{"compound": "Sr2Bi2O5", "space_group": "P21/m", "system": "Mg substituting for Bi (site 1 of 2), 1 in 8", "method": "r²SCAN+D3(BJ)", "remark": "doubtful: it includes the strain energy of another functional's geometry", "substitution energy [eV]": -0.28}
{"compound": "Ge2 W1", "space_group": "I4/mmm", "system": "point defect Bi_W, 1 of 9 replaced", "method": "HSE06 hybrid DFT", "remark": "doubtful: it includes the strain energy of another functional's geometry", "substitution energy [eV]": 5.05}
{"compound": "In1 Nb1 O4", "space_group": "C2/m", "system": "point defect Lu_In, 1 of 6 replaced", "method": "MACE-MPA-0 (machine-learned potential)", "substitution energy [eV]": -5.56}
{"compound": "Cu4 Fe1 S4", "space_group": "I4̄2m", "system": "point defect Sn_Fe, 1 of 4 replaced", "method": "DFT-LDA", "remark": "doubtful: it includes the strain energy of another functional's geometry", "substitution energy [eV]": 2.07}
{"compound": "Ga1 Ni1 Ru2 Sc4", "space_group": "R3̄m", "system": "point defect Y_Sc (next to 3 Ga, 1 Ni, 4 Ru and 6 Sc), 1 of 16 replaced", "method": "PET-OMat-S (machine-learned potential)", "substitution energy [eV]": 0.58}
{"compound": "Ag1 F6 Na2 Sc1", "space_group": "R3", "system": "point defect Cl_F (4-fold site), 1 of 24 replaced", "method": "HSE06 hybrid DFT", "substitution energy [eV]": 2.29}
{"compound": "L12 AuCu3", "space_group": "Pm-3m", "system": "Re substituting for Au, 1 in 8", "method": "rMS-RPBEl", "remark": "doubtful: it includes the strain energy of another functional's geometry", "substitution energy [eV]": 2.16}
{"compound": "L12-ordered Au₃Cu", "system": "point defect Zn_Au, 1 of 24 replaced", "method": "PET-OMat-S (machine-learned potential)", "substitution energy [eV]": -0.43}
{"compound": "C1 Ge10 Si5", "space_group": "Pm", "system": "point defect In_Ge (site 3 of 10), 1 of 20 replaced", "method": "DFT-LDA", "remark": "doubtful: it includes the strain energy of another functional's geometry", "substitution energy [eV]": 0.74}
{"compound": "Ni7 W1", "space_group": "P6̄m2", "system": "point defect Mn_Ni (site 3 of 3), 1 of 21 replaced", "method": "WC", "remark": "doubtful: it includes the strain energy of another functional's geometry", "substitution energy [eV]": 0.30}
{"compound": "Mg2C3", "space_group": "C2/m", "system": "Ag substituting for Mg, 1 in 24", "method": "DFT-LDA", "remark": "doubtful: it includes the strain energy of another functional's geometry", "substitution energy [eV]": 2.94}
{"compound": "Mg2YGe2", "space_group": "I4/mmm", "system": "La substituting for Y, 1 in 5", "method": "DFT (PBEsol)", "substitution energy [eV]": -0.50}
{"compound": "As2 Cu1 Lu1", "space_group": "P4/nmm", "system": "point defect Au_Cu, 1 of 8 replaced", "method": "vdW-DF-cx", "remark": "doubtful: it includes the strain energy of another functional's geometry", "substitution energy [eV]": 0.44}
{"compound": "Ba1 Ga6 Ir1", "space_group": "P4/mmm", "system": "point defect K_Ba, 1 of 4 replaced", "method": "DFT-LDA", "substitution energy [eV]": 1.72}
{"compound": "Ni1 Si1 Y1", "space_group": "I4₁md", "system": "point defect Co_Ni, 1 of 10 replaced", "method": "PET-OMat-S (machine-learned potential)", "substitution energy [eV]": 0.44}
{"compound": "Nb1 O6 Ta1 V2", "space_group": "R3", "system": "point defect Mo_V (site 1 of 2), 1 of 8 replaced", "method": "HSE06 hybrid DFT", "remark": "doubtful: it includes the strain energy of another functional's geometry", "substitution energy [eV]": 2.30}
{"compound": "As4 Ga3 In3 Sb2", "space_group": "Pm", "system": "point defect Te_As (site 4 of 4), 1 of 8 replaced", "method": "MACE-MPA-0 (machine-learned potential)", "substitution energy [eV]": 0.14}
{"compound": "Cr2 Ta1", "space_group": "Fd3̄m", "system": "point defect Pt_Ta, 1 of 8 replaced", "method": "optB88-vdW", "remark": "doubtful: it includes the strain energy of another functional's geometry", "substitution energy [eV]": -0.10}
{"compound": "Mo3S2SeTe3", "space_group": "Cm", "system": "V substituting for Mo (next to 1 S, 2 Se and 3 Te), 1 in 15", "method": "rVV10", "substitution energy [eV]": -0.10}
{"compound": "Bi1 In1", "space_group": "P4/nmm", "system": "point defect P_Bi, 1 of 16 replaced", "method": "MACE-MPA-0 (machine-learned potential)", "substitution energy [eV]": 0.40}
{"compound": "Al2 Ca1 Mg1 Zn2", "space_group": "P3̄m1", "system": "point defect Ag_Zn, 1 of 12 replaced", "method": "HSE06 hybrid DFT", "substitution energy [eV]": -0.08}
{"compound": "Ga3 La2 Pt4 Y1", "space_group": "C222", "system": "point defect Ge_Ga (8-fold site), 1 of 9 replaced", "method": "MACE-MPA-0 (machine-learned potential)", "remark": "doubtful", "substitution energy [eV]": -0.15}
{"compound": "As1 F1 O1", "space_group": "P2₁/c", "system": "point defect P_As, 1 of 8 replaced", "method": "r²SCAN+D3(BJ)", "substitution energy [eV]": -0.87}
{"compound": "ZrW2O8", "space_group": "Pmn21", "system": "Se substituting for O (site 4 of 6), 1 in 32", "method": "vdW-DF-cx", "remark": "doubtful: it includes the strain energy of another functional's geometry", "substitution energy [eV]": 2.92}
{"compound": "Cu3N", "space_group": "Pm-3m", "system": "F substituting for N, 1 in 8", "method": "DFT-LDA", "remark": "doubtful: it includes the strain energy of another functional's geometry", "substitution energy [eV]": -1.44}
{"compound": "Ca5 Ir3 O12", "space_group": "P6̄2m", "system": "point defect Sr_Ca (6-fold site), 1 of 10 replaced", "method": "r2SCAN meta-GGA", "substitution energy [eV]": 0.30}
{"compound": "ordered Sn₀.₅Ge₀.₅O₂", "space_group": "Cmmm", "system": "point defect As_O (next to 2 Ge and 1 Sn), 1 of 16 replaced", "method": "DFT-LDA", "remark": "doubtful: it includes the strain energy of another functional's geometry", "substitution energy [eV]": 7.12}
{"compound": "C5 Hf2 Mo1 Ti2", "space_group": "R3̄m", "system": "vanadium-for-hafnium substitution, 1 of 8 replaced", "method": "r²SCAN+SOC", "remark": "doubtful: it includes the strain energy of another functional's geometry", "substitution energy [eV]": 1.43}
{"compound": "spinel GeCu2O4", "space_group": "I41/amd", "system": "Mo substituting for Cu, 1 in 8", "method": "HSE06 hybrid DFT", "remark": "doubtful: it includes the strain energy of another functional's geometry", "substitution energy [eV]": 0.01}
{"compound": "Ag2 Ge1 Hg1 Se3 Te1", "space_group": "Cm", "system": "point defect Cd_Ag, 1 of 8 replaced", "method": "r2SCAN meta-GGA", "remark": "doubtful", "substitution energy [eV]": -0.62}
{"compound": "FeTi2O5", "space_group": "P-1", "system": "S substituting for O (next to 2 Fe and 2 Ti), 1 in 20", "method": "r²SCAN+rVV10", "substitution energy [eV]": 3.75}
{"compound": "MgPbSe2", "space_group": "C2/m", "system": "S substituting for Se (next to 3 Mg and 3 Pb), 1 in 16", "method": "HSE06 hybrid DFT", "remark": "doubtful: it includes the strain energy of another functional's geometry", "substitution energy [eV]": -0.10}